| Crystal | System | Theory | Remark | Energy relative to 0.5 rock-salt MgO + 0.5 rock-salt CaO [meV per formula unit] |
|---|---|---|---|---|
| B1-MgO/B1-CaO (110) superlattice | 1:1 cation layers per repeat, no external stress | LDA | not checked against measurements | 314.5 |
| Ca-substituted rocksalt MgO (8 Ca_Mg per 16-f.u. cell) | single quasirandom configuration, fully relaxed at zero pressure | HSE06 on r2SCAN+rVV10 geometries | not checked against measurements | 234.3 |